DFT results

r2SCAN+rVV10 run on single Ti atom adsorbed on clean TaC(100) (remark: functionals disagree on its spin) finished: distance to the closest C atom at the energetically most favorable site = 1.93 Å, had at the global-minimum site (zero at the clean surface's outermost atom) = 1.89 Å, Bader charge at the preferred adsorption site = 0.71 e, adatom local spin magnetic moment, magnitude, by Hirshfeld analysis at the energetically most favorable site = 1.18 Bohr magnetons
r2SCAN+rVV10 run on single Ti adatom on graphene under 1.5% of biaxial tension finished: dTS(ad–C), shortest, lowest-barrier hop = 2.22 Å, height h at the TS of the most favorable hop, above the top atom of the clean surface = 2.12 Å, atoms-in-molecules (AIM) charge at the saddle point of the minimum-barrier hop = 0.70 e, abs(ms) of the adatom from Hirshfeld partitioning, saddle point of the lowest-barrier hop = 2.87 Bohr magnetons